Computed values

Within r2SCAN meta-GGA, the N-Ti pair (N(O)–Ti(Hf)) in ordered Hf0.5Zr0.5O2 (Pc, no. 7) (polar orthorhombic phase, Hf and Zr in alternate (001) planes, charge +3, on the O site with 2 Hf at 2.04 to 2.13 Å and 1 Zr at 2.17 Å) (remark: such values missed their lab check, which had only other elements) is found to have an initial-state Hf 4f BE shift vs. pristine bulk (one atom, 2.9 Å from defect center) of 0.43 eV and an initial-state Zr 3d BE shift vs. pristine bulk (one atom, 3.0 Å from defect center) of 0.53 eV.